Task: estimate the r2SCAN+rVV10 result for TiCl4 adsorbed on hydroxylated MgO(111), with 13.1 bridging OH per nm² (coverage 1.09 per nm², intact) (remark: a bond of the surface opens).
Answer: shortest bond from adsorbate Ti to surface O 1.75 Å, min. d(H···Cl), H-bond with surface O-H as the donor 1.92 Å and largest change in d(Ti–Cl) from the free to the adsorbed molecule 0.257 Å